According to HSE06, Cs4In2SeCl9 (Cm) (dopants close together) has a theoretical widest gap near the Fermi level of 2.495 eV and a theoretical gap between filled and empty levels of 2.495 eV.
At the PET-MAD-S 1.6 (machine-learned potential) level, the (1 0 0) In4GeS3 surface (I4/mmm) (slab thickness = 5.6 Å) shows a surface energy of 0.30 J/m².
According to MGGAC, the (1 1 0) PtPdCu2 surface (Fm-3m) (slab thickness = 10.5 Å) has a work function of 5.29 eV.
According to PBEsol, the (10-10) NbCo surface (P6_3/mmc) (slab thickness = 8.6 Å) has a work function of 4.43 eV.
According to MGGAC, orthorhombic Cu2GeSe3 has a density of states within about 0.4 eV of the Fermi level of 0.138 states/eV per atom.
According to HSE06, the (0 1 0) Ti3Ir2NiIn2Al surface (Amm2) (slab thickness = 12.6 Å) (remark: doubtful: it includes the strain energy of another functional's geometry) has a surface energy of 2.02 J/m².
According to GAM, Ga_Ge in IrGe2 (Fm-3m) (1 out of 16) has a substitution energy of -0.16 eV.
At the DD-RSH-CAM level, SrCaPI (R3m) shows a theoretical widest gap near the Fermi level of 2.715 eV and a theoretical gap between filled and empty levels of 2.715 eV.
At the PET-OMat-S (machine-learned potential) level, Sc3Hf2ZrN6 (C2/m) (remark: without LO-TO splitting) shows a highest zone-center phonon of 571 cm⁻¹.
According to r2SCAN, the (0 1 0) MgY2Te4 surface (C2/m) (slab thickness = 8.5 Å) has an electron affinity of 3.73 eV.
According to r2SCAN, N substituting for C in Cr23C6 (Fm-3m) (1 in 6) has a density of states within about 0.4 eV of the Fermi level of 0.796 states/eV per atom.
According to r2SCAN, Ni_Pd (10-fold site) in a sheet of Pd5SnSe2 (1 out of 20) has a substitution energy of 0.24 eV.